Calculated properties

Q: What does PBE give for TiRh2CuAl8 (Cmmm) (uniaxial strain ε = +1.5% along [001])?
A: The density of states within about 0.4 eV of the Fermi energy is 0.389 states/eV per atom, the strain energy per atom is 2.167 meV atom⁻¹ and the uniaxial stress σ (positive in tension) is 2.716 GPa.

Task: estimate the r2SCAN result for ordered NiGe0.125Si0.875 (Cm).
Answer: density of states within about 0.4 eV of the Fermi energy 0.278 states/eV per atom

Q: What does PBE+D3(BJ) give for TaW2ReSe8 (Pmm2) (uniaxial strain ε = -1.6% along [001])?
A: The density of states within about 0.4 eV of the Fermi energy is 0.377 states/eV per atom, the electron spin polarization in an energy window around E_F is 4.85 %, the strain energy per atom is 2.381 meV atom⁻¹ and the uniaxial stress σ (positive in tension) is -2.517 GPa.

Task: estimate the LDA (VWN) result for HfTa4NbC6 (P3m1).
Answer: density of states within about 0.4 eV of the Fermi energy 0.306 states/eV per atom

Q: What does PBEsol give for BAlAsSb (P3m1) (pressure: 4 GPa)?
A: The density of states within about 0.4 eV of the Fermi energy is 0.078 states/eV per atom.

Q: What does r2SCAN give for PbSiCSn (Cm) (pressure: 0.5 GPa)?
A: The density of states within about 0.4 eV of the Fermi energy is 0.312 states/eV per atom.

Task: estimate the PBEsol result for HfNiSi2 (Pmm2) (pressure: 10 GPa).
Answer: density of states within about 0.4 eV of the Fermi energy 0.396 states/eV per atom

Task: estimate the optB88-vdW result for LiCrNbO4 (Imma).
Answer: density of states within about 0.4 eV of the Fermi energy 0.244 states/eV per atom, electron spin polarization in an energy window around E_F -39.66 % and maximum spin magnetic moment on a single atom 2.481 Bohr magnetons

Task: estimate the RPBE result for SnGeSi (Pmm2) (-0.75% uniaxial strain along [001]).
Answer: density of states within about 0.4 eV of the Fermi energy 0.090 states/eV per atom

Q: What does PBE give for TiTa2NbCo8 (R3m) (+1.6% uniaxial strain along [0001])?
A: The density of states within about 0.4 eV of the Fermi energy is 1.415 states/eV per atom, the electron spin polarization in an energy window around E_F is -11.04 % and the maximum spin magnetic moment on a single atom is 0.366 Bohr magnetons.

Q: What does PBEsol give for Sc5TiN6 (P-3m1)?
A: The density of states within about 0.4 eV of the Fermi energy is 0.141 states/eV per atom.

Task: estimate the WC result for ordered PtSe0.5Te1.5 (P1).
Answer: density of states within about 0.4 eV of the Fermi energy 0.349 states/eV per atom